Crystal  Functional  Work of separation (WoS) [J m⁻²]  Shortest nearest-neighbor distance across the interface [angstrom]  Contact potential difference Φ(CuAl) − Φ(PdAs<sub>2</sub>) [eV]
C2/m CuAl(001) on Pa-3 PdAs2(100)  r²SCAN+rVV10  1.98  2.25  -0.651